According to r²SCAN+rVV10, As4BaRe4Ta6 [P4/mmm] has a formation energy of -0.51 eV per atom.
According to DFT (r2SCAN), O7P2V [P-1] has a formation energy of -2.43 eV per atom.
At the r²SCAN+rVV10 level, Ge2Mg3Se2 [R-3m] shows a formation energy of -0.74 eV per atom.
At the optB86b-vdW level, Cs2S3Sr2 [R-3m] shows a formation energy of -1.70 eV per atom.
At the DFT (r2SCAN) level, WMo35N19 [Cm] shows a formation energy of -0.35 eV per atom.
At the r²SCAN+rVV10 level, Sb2Se4Si [P42/m] shows a formation energy of -0.28 eV per atom.
At the DFT (r2SCAN) level, BaNd4Os5Si15 [I4] shows a formation energy of -0.57 eV per atom.
At the DFT (r2SCAN) level, Nb3IrB4 [Pmmm] shows a formation energy of -0.74 eV per atom.
According to r²SCAN+rVV10, Cl2NPZn4 [I-42m] has a formation energy of -0.63 eV per atom.
According to DFT (r2SCAN), FeNi24Ga7 [Pm-3m] has a formation energy of -0.26 eV per atom.
At the DFT-PBEsol level, Hf2N10Ta6Y [Pm] shows a formation energy of -1.42 eV per atom.
At the r²SCAN+rVV10 level, O2Sn [P21/c] shows a formation energy of -1.94 eV per atom. In the lab, O2Sn (tetragonal, P42/mnm) shows a formation enthalpy of -580.7 kJ/mol (298 K).
According to DFT (r2SCAN), CFe3 [P6322] has a formation energy of 0.15 eV per atom. As measured, CFe3 (Pnma) has a formation enthalpy of 25.1 kJ/mol (298 K).
According to optB86b-vdW, TaNbTe2S2 [P-3m1] has a formation energy of -0.67 eV per atom.
According to DFT (r2SCAN), GeO6Si2 [Pbcn] has a formation energy of -2.52 eV per atom.
At the DFT (r2SCAN) level, N2OSc3 [P63/mmc] shows a formation energy of -2.54 eV per atom.